Simulation summary

3R-MoSSe [R3m, #160] by rev-vdW-DF2 → V/N 19.1 A^3/atom
Sn$_2$Al$_2$BaO$_8$ [P-3, #147] by rigid-ion Morse (force field) → VRH shear modulus G 24.33 GPa, E$_{Hill}$ 64.66 GPa, C$_{11}$ 110.2 GPa, C$_{12}$ 58.21 GPa, C$_{13}$ 40.07 GPa, C$_{33}$ 81.97 GPa
Pd3Si4 [C2/m], +2% biaxial strain in the (100) plane by SOGGA11 (remark: doubtful: the average over energy may be far from the value at the Fermi level itself, and can even change the other way) → electronic density of states near the Fermi level (within about 0.2 eV) 0.356 states/eV per atom
SnPb$_4$S$_3$Se$_2$ [I4/mmm, #139], ε$_{biax}$ = +3.6% in the (110) plane by r2SCAN meta-GGA → lattice parameter a 4.332 angstrom, cell parameter along the c axis 31.22 angstrom, crystallographic density D$_x$ 6.817 g/cm^3, mean nearest-neighbour (NN) spacing 2.949 angstrom, shortest Sn–neighbor distance in the first coordination shell 2.998 angstrom, maximum first-shell Sn–neighbour separation r$_{max}$ 3.127 angstrom